Calculated properties

We ran r²SCAN+rVV10 on MgRu₃Sb₃ (space group Ia3̄d) and found that its E_f is -0.06 eV atom⁻¹.
We ran r²SCAN+rVV10 on Pb₂F₃ (space group Pmc2₁) and found that its E_f is -2.31 eV atom⁻¹.
We ran r²SCAN on GaHf₂O₄ (space group P1) and found that its E_f is -3.17 eV atom⁻¹.
When NbWMn4AlSi (space group R3m) is calculated with r²SCAN+rVV10, the E_f is -0.16 eV atom⁻¹.
When Cs₅Ge₂TeS₆ (space group P2₁/c) is calculated with r²SCAN, the E_f is -1.13 eV atom⁻¹.
When CaReO₃ (space group Pnma) is calculated with HSE06, the E_f is -2.16 eV atom⁻¹.
When Mg₂Sc₂Se₅ (space group P3̄m1) is calculated with r²SCAN+rVV10, the E_f is -1.60 eV atom⁻¹.
We ran r²SCAN on SmNi₃Al₄O₁₂ (space group Im3̄) and found that its E_f is -2.50 eV atom⁻¹.